formula & space group & case & theory & remark & result \\
\hline
BaSr₂CrF₈ & No. 2 & neutral vacant strontium site (VSr), supercell size: 36 atoms & hybrid DFT (HSE06) & - & theoretical largest energy gap near the Fermi level 4.123 eV; theoretical E_gap (HOMO-LUMO) 4.123 eV; total spin moment m_s of the cell 10 μ_B; maximum site-projected spin moment 3.279 μ_B \\
ordered PtS₀.₅Te₁.₅ & No. 12 & two-dimensional structure, 2L & HSE06+D3(BJ) & - & theoretical E_g^dir 0.911 eV \\
ZrNbCAs & P-3m1 & (11-20) surface, 8.4 Å film & DFT-PBEsol & - & γ_surf 2.46 J m⁻² \\
Sc₄Y₄As₄Bi₃Sb & No. 160 & - & hybrid DFT (HSE06) & - & atomic volume 25.4 Å3/atom \\
LaAu₁₀Ag₂ & No. 2 & neutral vacant silver site (VAg) (site 2 of 2), relative to the pure elements, supercell of 26 atoms & vdW-DF2 & doubtful: it includes the strain energy of another functional's geometry & defect formation enthalpy ΔH_f -1.05 eV \\
SrSc₂O₄ & No. 63 & - & r²SCAN+rVV10 & - & theoretical largest energy gap near the Fermi level 3.285 eV; theoretical E_gap (HOMO-LUMO) 3.285 eV \\
UOs2 & P63/mmc & (10-10) surface, 14.0 Å film & BEEF-vdW & doubtful: it includes the strain energy of another functional's geometry & γ_surf 2.58 J m⁻² \\
K₂ScTlCl₆ & No. 146 & strontium-on-potassium substitution (SrK) (site 1 of 2), 1/8 substitution & AM05 & - & theoretical largest energy gap near the Fermi level 3.608 eV; theoretical E_gap (HOMO-LUMO) 0.000 eV \\
PtTeSe4 & - & neutral Se vacancy (next to 1 Pt and 2 Te) in a sheet, 36-atom cell & DFT (r2SCAN) & - & E_vac − E_VBM 5.34 eV \\
BaSrMg2In6 & C222 & - & MS0 & - & density of states within about 0.4 eV of the Fermi energy 0.296 states/eV per atom; alloy formation enthalpy from the I4̄m2 parent compounds SrMgIn₃ and BaMgIn₃ 2.428 meV atom⁻¹ \\
ScNiPt₄ & No. 65 & - & vdW-DF-cx & doubtful: it includes the strain energy of another functional's geometry & alloy formation enthalpy from the P6/mmm parent compounds ScNi₅ and ScPt₅ -83.68 meV atom⁻¹ \\
SrAgCuGe₂ & No. 119 & - & optB86b-vdW & - & density of states within about 0.4 eV of the Fermi energy 0.331 states/eV per atom \\